{"formula": "In7GaP8", "sg": "F-43m, no. 216", "case": "interstitial In (In_i)", "xc": "r2SCAN+rVV10 with HSE06 band edges", "remark": "further charges may be stable", "zero phonon line (electron capture at charge +2) [eV]": 0.90, "relaxation energy (electron capture at charge +2) [eV]": 0.14, "emission peak if radiative (electron capture at charge +2) [eV]": 0.76, "emission width at 300 K (electron capture at charge +2) [eV]": 0.20}
{"formula": "zinc-blende InP", "sg": "F-43m", "case": "Ta on In's site", "xc": "hybrid DFT (HSE06)", "zero phonon line (hole capture at charge 0) [eV]": 0.91, "relaxation energy (hole capture at charge 0) [eV]": 0.12, "emission peak if radiative (hole capture at charge 0) [eV]": 0.79, "emission width at 300 K (hole capture at charge 0) [eV]": 0.19}